Calculated properties

Bi1 Te3 Y1 (space group R3m) was studied in r²SCAN+rVV10, where its E_form equals -0.95 eV/atom.

Within r2SCAN meta-GGA, Al2 C7 O1 Si6 (space group Pmc21) is found to have a shear elastic modulus of 165 GPa and a tensile modulus of 393 GPa.

CsZr4N5 (space group P63/mmc) was studied in r²SCAN+rVV10, where its D_calc equals 6.71 g/cc, its signed distance to the hull of all other phases (positive above) equals 17 meV/atom, its cohesive energy equals 6.57 eV/atom and its electronic DOS g(E_F) equals 0.19 per eV per atom.

A (001)-oriented surface of CrSCl (chromium thiochloride) (space group Pmmn) was studied in r²SCAN+rVV10, where its surface energy σ equals 0.13 J/m².